N3PTi (Cc, no. 9) was studied in HSE06, where its theoretical E_g equals 3.45 eV. Cs2O3Sn2 (R3m, no. 160) was studied in DD-r2SCANH with spin-orbit coupling, where its theoretical E_g equals 4.36 eV. HfTiCl4 (P1) was studied in HSE06, where its theoretical E_g equals 1.15 eV. Within HSE06, YF3 (Cmcm) is found to have a theoretical E_g of 9.64 eV. BiO4Pb2Tl (P4mm, no. 99) was studied in HSE06, where its theoretical E_g equals 1.70 eV. Within r²SCAN, Pd2AgAu (I4/mmm) is found to have a theoretical E_g of 0.00 eV. Within HSE06, BiCaNaSe3 (Cc, no. 9) is found to have a theoretical E_g of 1.77 eV. Within HSE06, B2H8Zn (I4122, no. 98) is found to have a theoretical E_g of 6.23 eV. Within r²SCAN, CaNb2O11P2 (C2/c, no. 15) is found to have a theoretical E_g of 3.11 eV. GeLaS4Tl (P21, no. 4) was studied in HSE06, where its theoretical E_g equals 3.13 eV. Bi2O3Pb3 (P21/m, no. 11) was studied in r2SCAN+rVV10, where its theoretical E_g equals 0.00 eV. cubic FeSe2 was studied in HSE06, where its theoretical E_g equals 1.58 eV. When FeSe2 (Pnnm) is measured, the band gap is 0.9 eV. Within r²SCAN, BaAl3Si (I4mm) is found to have a theoretical E_g of 0.00 eV. Within HSE06, N2SrZr (P63/mmc, no. 194) is found to have a theoretical E_g of 1.42 eV. Within G0W0 with spin-orbit coupling, MgTe2Zn (P-4m2, no. 115) is found to have a theoretical E_g of 2.82 eV. AuO4PdRb3 (Cmcm, no. 63) was studied in r²SCAN, where its theoretical E_g equals 1.90 eV. CaLu2Po4 (Cmmm) was studied in r2SCAN+rVV10, where its theoretical E_g equals 0.00 eV. Within HSE06, NaS2Sc (R3m, no. 160) is found to have a theoretical E_g of 2.74 eV. Within HSE06, CdO3Zr (R3c, no. 161) is found to have a theoretical E_g of 4.22 eV. Within HSE06, As2Ga2O7Rb2 (P-3m1, no. 164) is found to have a theoretical E_g of 5.54 eV. Br2ClKMg (Cmcm, no. 63) was studied in HSE06, where its theoretical E_g equals 5.46 eV. As2O11Te3 (P-1, no. 2) was studied in G0W0 with spin-orbit coupling, where its theoretical E_g equals 5.42 eV. CuNd3S7Sn (P63, no. 173) was studied in DD-r2SCANH (remark: 4f levels left out), where its theoretical E_g equals 2.95 eV. ClOSc (R-3m, no. 166) was studied in HSE06, where its theoretical E_g equals 5.11 eV. Cs2S2O3·H2O (C2/m, no. 12) was studied in DD-r2SCANH with spin-orbit coupling, where its theoretical E_g equals 7.44 eV. Within PBE0, B2CsO6Ta (Cm, no. 8) is found to have a theoretical E_g of 5.79 eV. Within PBEsol, Al5Pt3Si (Imm2, no. 44) is found to have a theoretical E_g of 0.00 eV. Cs2HgI2F2 (I4/mmm) was studied in HSE06, where its theoretical E_g equals 3.13 eV. Within HSE06, Ca2NI (P63/mmc) is found to have a theoretical E_g of 3.42 eV. Within HSE06, tetragonal AgTe2Tm (remark: 4f levels left out) is found to have a theoretical E_g of 1.39 eV. Within HSE06, ClGa4P3S (Pmn21, no. 31) is found to have a theoretical E_g of 2.56 eV. Within HSE06, InAlSiO4 (Pna21) is found to have a theoretical E_g of 3.07 eV.